Simulation summary

YZnGaO4 (R3m), -0.8% biaxial strain in the (10-10) plane | DFT-PBEsol | cell length c 24.83 Å | crystallographic density Dx 5.625 g/cm³ | mean nearest-neighbour (NN) spacing 1.974 Å | shortest center-to-vertex distance in the Zn coordination polyhedron 1.951 Å | first-shell Zn bond distance (max.) 2.036 Å | strain perpendicular to the (10-10) plane 0.902 %